DFT results

r2SCAN+rVV10 run on amorphous Ta2O5, reaction Ta-O + H2 → Ta-H + H-O of one molecule with one Ta-O bond, at one 1.98 Å bond picked for a low transition state and for a low product, with the attacked Ta bonded to 5 O, and the leaving O to 2 Ta at an angle of 105° to the bond, before the molecule comes (remark: a learned potential made the glass) finished: Bader effective charge of the Ta being attacked = 2.93 e, Bader charge on the leaving O atom = -1.16 e
r2SCAN+rVV10 run on Ta₃N₅ glass, reaction Ta-N + HF → Ta-F + H-N of one molecule with one Ta-N bond, at one 1.91 Å bond picked for a low product, with the attacked Ta bonded to 4 N, and the leaving N to 3 Ta at angles of 109° and 133° to the bond, before the molecule comes (remark: a learned potential made the glass) finished: Bader effective charge of the Ta being attacked = 2.43 e, Bader charge on the leaving N atom = -1.47 e